Calculations on Ca2IrSr [Cmcm] with r²SCAN yield a Ca NQCC (absolute value) of 2.09 MHz and a highest Ca NQR frequency of 0.444 MHz.

With r2SCAN+rVV10, we obtain for Na2Ni2NpTe4 [C2/m] a Ni NQCC (absolute value) of 17.4 MHz and a highest Ni NQR frequency of 9.44 MHz.

Calculations on Cl8H2NaRe [P-1] with r2SCAN+rVV10 yield a Re NQCC (absolute value) of 897 MHz, a highest Re NQR frequency of 265 MHz, an EFG tensor eigenvalue V_zz for H of 2.25 ×10²¹ V/m², an asymmetry parameter η of the H EFG tensor of 0.02, a H NQCC (absolute value) of 0.155 MHz and a highest H NQR frequency of 0.117 MHz.

With r²SCAN, we obtain for Ge2NiP3 [Imm2] a Ge NQCC (absolute value) of 12.9 MHz and a highest Ge NQR frequency of 2.15 MHz.

Calculations on Co2Cs2PdSe4 [Fmmm] with r2SCAN+rVV10 yield a Co NQCC (absolute value) of 111 MHz, a highest Co NQR frequency of 23.0 MHz, an EFG tensor eigenvalue V_zz for Se of 8.72 ×10²¹ V/m² and an asymmetry parameter η of the Se EFG tensor of 0.72.

Calculations on Ca2GaMg3 [R-3m] with r²SCAN yield a Mg NQCC (absolute value) of 1.81 MHz, a highest Mg NQR frequency of 0.526 MHz, an EFG tensor eigenvalue V_zz for Ga of 1.74 ×10²¹ V/m², an asymmetry parameter η of the Ga EFG tensor of 0.00, a Ga NQCC (absolute value) of 7.21 MHz and a highest Ga NQR frequency of 3.60 MHz.

With r²SCAN, we obtain for InMg2Y8 [C2/m] an In NQCC (absolute value) of 71.9 MHz and a highest In NQR frequency of 11.9 MHz.

With r²SCAN, we obtain for Ca2Au3Ga2 [C2/m] a Ga NQCC (absolute value) of 8.13 MHz and a highest Ga NQR frequency of 4.11 MHz.

With r²SCAN, we obtain for GaOSc4 [Cmcm] an O NQCC (absolute value) of 0.810 MHz and a highest O NQR frequency of 0.235 MHz.

With r2SCAN+rVV10, we obtain for C10H12N4OS [P-1] a S NQCC (absolute value) of 37.3 MHz and a highest S NQR frequency of 19.1 MHz.

With r2SCAN+U, we obtain for Ge2HgNiO6 [C2/c] a Ge NQCC (absolute value) of 38.6 MHz and a highest Ge NQR frequency of 6.39 MHz.

Calculations on Pd9ScTi2 [P4/mmm] with r²SCAN yield a Ti NQCC (absolute value) of 1.36 MHz and a highest Ti NQR frequency of 0.291 MHz.

With r²SCAN, we obtain for Ga2RuSr [R-3m] a Ru NQCC (absolute value) of 26.5 MHz, a highest Ru NQR frequency of 7.96 MHz, an EFG tensor eigenvalue V_zz for Ga of 9.36 ×10²¹ V/m², an asymmetry parameter η of the Ga EFG tensor of 0.00, a Ga NQCC (absolute value) of 38.7 MHz and a highest Ga NQR frequency of 19.4 MHz.

Calculations on Ca8NiPd2 [Cm] with r²SCAN yield a Pd NQCC (absolute value) of 120 MHz and a highest Pd NQR frequency of 34.9 MHz.

With r²SCAN, we obtain for InO6Sr2Te [P21/c] an In NQCC (absolute value) of 19.8 MHz, a highest In NQR frequency of 3.27 MHz, an EFG tensor eigenvalue V_zz for Te of -0.65 ×10²¹ V/m² and an asymmetry parameter η of the Te EFG tensor of 0.76.

With r²SCAN, we obtain for AlLaPt2Ti [I-4m2] a Ti NQCC (absolute value) of 13.8 MHz, a highest Ti NQR frequency of 2.95 MHz, an EFG tensor eigenvalue V_zz for Al of 0.53 ×10²¹ V/m², an asymmetry parameter η of the Al EFG tensor of 0.00, an Al NQCC (absolute value) of 1.87 MHz and a highest Al NQR frequency of 0.561 MHz.

With r²SCAN, we obtain for AlRuTi2 [P4/mmm] a Ru NQCC (absolute value) of 16.6 MHz, a highest Ru NQR frequency of 4.98 MHz, an EFG tensor eigenvalue V_zz for Al of -0.18 ×10²¹ V/m², an asymmetry parameter η of the Al EFG tensor of 0.00, an Al NQCC (absolute value) of 0.631 MHz and a highest Al NQR frequency of 0.189 MHz.

Calculations on B2Fe5MnNb2 [P4/mbm] with r²SCAN yield a Mn NQCC (absolute value) of 8.41 MHz, a highest Mn NQR frequency of 2.30 MHz, an EFG tensor eigenvalue V_zz for B of -0.29 ×10²¹ V/m², an asymmetry parameter η of the B EFG tensor of 0.28, a B NQCC (absolute value) of 0.282 MHz and a highest B NQR frequency of 0.143 MHz.

With r2SCAN+rVV10, we obtain for C10H10N2NiS8 [P21/c] a Ni NQCC (absolute value) of 46.9 MHz and a highest Ni NQR frequency of 24.6 MHz.

With r²SCAN, we obtain for Mg2Rh3V [P4/mmm] a V NQCC (absolute value) of 2.35 MHz and a highest V NQR frequency of 0.504 MHz.

With r2SCAN+rVV10, we obtain for CsBiSnSe4 [P21/m] a Bi NQCC (absolute value) of 160 MHz, a highest Bi NQR frequency of 25.0 MHz, an EFG tensor eigenvalue V_zz for Sn of -6.12 ×10²¹ V/m² and an asymmetry parameter η of the Sn EFG tensor of 0.86.

With r2SCAN+U, we obtain for BiCoO6RuSr [Pc] a Bi NQCC (absolute value) of 208 MHz, a highest Bi NQR frequency of 34.1 MHz, an EFG tensor eigenvalue V_zz for Co of 9.01 ×10²¹ V/m², an asymmetry parameter η of the Co EFG tensor of 0.51, a Co NQCC (absolute value) of 91.5 MHz and a highest Co NQR frequency of 19.1 MHz.

Calculations on KRbS2SiTe [C2/m] with r2SCAN+rVV10 yield a K NQCC (absolute value) of 1.53 MHz, a highest K NQR frequency of 0.809 MHz, an EFG tensor eigenvalue V_zz for Si of -3.13 ×10²¹ V/m², an asymmetry parameter η of the Si EFG tensor of 0.66, an EFG tensor eigenvalue V_zz for Te of 51.0 ×10²¹ V/m² and an asymmetry parameter η of the Te EFG tensor of 0.10.

With r2SCAN+rVV10, we obtain for Cs2ScGaSe4 [Fddd] a Sc NQCC (absolute value) of 5.30 MHz, a highest Sc NQR frequency of 1.05 MHz, an EFG tensor eigenvalue V_zz for Ga of -2.20 ×10²¹ V/m², an asymmetry parameter η of the Ga EFG tensor of 0.16, a Ga NQCC (absolute value) of 9.11 MHz and a highest Ga NQR frequency of 4.57 MHz.

With r²SCAN, we obtain for Hf6NNi2 [C2/m] a N NQCC (absolute value) of 0.224 MHz and a highest N NQR frequency of 0.181 MHz.

With r²SCAN, we obtain for PdSiTi4 [P4/mcc] a Pd NQCC (absolute value) of 139 MHz, a highest Pd NQR frequency of 41.6 MHz, an EFG tensor eigenvalue V_zz for Si of 4.32 ×10²¹ V/m² and an asymmetry parameter η of the Si EFG tensor of 0.00.

With r²SCAN, we obtain for Sc4SbN2S [P-6m2] a N NQCC (absolute value) of 0.046 MHz, a highest N NQR frequency of 0.035 MHz, an EFG tensor eigenvalue V_zz for S of 3.20 ×10²¹ V/m², an asymmetry parameter η of the S EFG tensor of 0.00, a S NQCC (absolute value) of 5.38 MHz and a highest S NQR frequency of 2.69 MHz.

With r²SCAN, we obtain for Sr2ScNpS6 [P21/c] a Sc NQCC (absolute value) of 6.21 MHz and a highest Sc NQR frequency of 1.30 MHz.

With r²SCAN, we obtain for AsCu4 [I4/m] an As NQCC (absolute value) of 22.6 MHz and a highest As NQR frequency of 11.3 MHz.

With r2SCAN+rVV10, we obtain for Cs2Cu2S4U [C2/m] a Cu NQCC (absolute value) of 7.46 MHz and a highest Cu NQR frequency of 3.76 MHz.

With r2SCAN+rVV10, we obtain for Cd4KP2Sb [R-3m] a Sb NQCC (absolute value) of 63.0 MHz, a highest Sb NQR frequency of 18.9 MHz, an EFG tensor eigenvalue V_zz for P of -0.45 ×10²¹ V/m² and an asymmetry parameter η of the P EFG tensor of 0.00.

With r2SCAN+rVV10, we obtain for BaBr6Tc [C2/m] a Tc NQCC (absolute value) of 2.35 MHz and a highest Tc NQR frequency of 0.390 MHz.